DFT results

| Crystal | Space group | Case | Functional | Largest atomic magnetic moment (at a rigid opening of 2.2 Å) [μB] | Largest atomic magnetic moment (rigidly separated, far apart) [μB] |
|---|---|---|---|---|---|
| Fe | Im-3m, No. 229 | cleavage fracture on a (100) plane decorated with Sb_Fe substitutional defects, 3.22 Sb per nm² or 1 per 4 primitive cells of the plane, neutral cell, cut between atomic planes 1.39 Å apart | PBEsol | 2.89 | 2.87 |